Calculated properties

r2SCAN meta-GGA run on ordered Sc₄SnSe₀.₅S₂.₅ (#71) finished: computed E_gap = 0.0 eV